First-principles data

Task: estimate the HSE result for Ga3NPSb [P3m1, No. 156].
Answer: near-Fermi-level density of states (DOS, window half-width ≈ 0.2 eV) 0.080 states/eV per atom

Q: What does AM05 give for ordered SrSi1.5Ge0.5 [Pmm2, No. 25]?
A: The near-Fermi-level density of states (DOS, window half-width ≈ 0.2 eV) is 0.376 states/eV per atom.

Task: estimate the v2-sregTM result for Ru2TaNbN4 [P3m1, No. 156].
Answer: near-Fermi-level density of states (DOS, window half-width ≈ 0.2 eV) 0.462 states/eV per atom

Q: What does LAK give for Ti2FeIr2PdAl2 [P-4m2] (-1% biaxial strain in the (001) plane)?
A: The near-Fermi-level density of states (DOS, window half-width ≈ 0.2 eV) is 0.394 states/eV per atom, the spin polarization P close to the Fermi level is 24.12 % and the largest single-site spin moment (m_max) is 1.908 Bohr magnetons.

Q: What does AM05 give for RhNiSi2 [P4mm]?
A: The near-Fermi-level density of states (DOS, window half-width ≈ 0.2 eV) is 0.344 states/eV per atom and the average band velocity magnitude at E_F is 4.990 10⁵ m/s.

Q: What does rSCAN give for PdInSb [P4/nmm, No. 129]?
A: The near-Fermi-level density of states (DOS, window half-width ≈ 0.2 eV) is 0.402 states/eV per atom.

Task: estimate the SCAN+rVV10 result for MoPt2-type WPt2 (-2.25% uniaxial strain along [100], other dimensions held).
Answer: near-Fermi-level density of states (DOS, window half-width ≈ 0.2 eV) 0.470 states/eV per atom, average band velocity magnitude at E_F 6.635 10⁵ m/s, strain energy 15.32 meV atom⁻¹ and σ_uniaxial (tensile > 0) -15.14 GPa

Task: estimate the GGA-PBEsol result for MoPtZn [P4mm].
Answer: near-Fermi-level density of states (DOS, window half-width ≈ 0.2 eV) 0.599 states/eV per atom, shear modulus (VRH average) 100.2 GPa, Young's modulus E in the Hill approximation 257.9 GPa, elastic stiffness coefficient c11 452.8 GPa, elastic stiffness coefficient c12 57.27 GPa and elastic stiffness coefficient c13 146.3 GPa

Task: estimate the r²SCAN result for TaWMo2N4 [Amm2].
Answer: near-Fermi-level density of states (DOS, window half-width ≈ 0.2 eV) 0.414 states/eV per atom

Q: What does r²SCAN give for CrB-type YGe (-3.6% uniaxial strain along [100], other dimensions held)?
A: The near-Fermi-level density of states (DOS, window half-width ≈ 0.2 eV) is 0.485 states/eV per atom, the average band velocity magnitude at E_F is 4.705 10⁵ m/s and the σ_uniaxial (tensile > 0) is -6.403 GPa.

Q: What does HSE give for NiB (nickel monoboride) [Cmcm, No. 63] (-3% uniaxial strain along [010])?
A: The near-Fermi-level density of states (DOS, window half-width ≈ 0.2 eV) is 0.186 states/eV per atom, the average band velocity magnitude at E_F is 6.528 10⁵ m/s, the strain energy is 8.687 meV atom⁻¹ and the σ_uniaxial (tensile > 0) is -12.53 GPa.

Task: estimate the HSE12s result for MgAg2Cu [I4/mmm, No. 139] (+2.4% biaxial strain in the (110) plane, other dimensions held).
Answer: near-Fermi-level density of states (DOS, window half-width ≈ 0.2 eV) 0.259 states/eV per atom, average band velocity magnitude at E_F 14.56 10⁵ m/s, strain energy 10.01 meV atom⁻¹ and average in-plane stress (tensile positive) 3.716 GPa

Task: estimate the SOGGA11 result for TiPtPd2 [Cmcm].
Answer: near-Fermi-level density of states (DOS, window half-width ≈ 0.2 eV) 0.359 states/eV per atom

Task: estimate the HSE result for LaPd2Al [Pmmn] (on the lattice of SrPd2Al) (remark: doubtful).
Answer: near-Fermi-level density of states (DOS, window half-width ≈ 0.2 eV) 0.455 states/eV per atom

Task: estimate the AM05 result for MgRh2Ga [Fm-3m, No. 225].
Answer: near-Fermi-level density of states (DOS, window half-width ≈ 0.2 eV) 0.297 states/eV per atom and average band velocity magnitude at E_F 7.584 10⁵ m/s

Task: estimate the r2SCAN+rVV10 result for La5Ag [P4/mmm, No. 123].
Answer: near-Fermi-level density of states (DOS, window half-width ≈ 0.2 eV) 1.288 states/eV per atom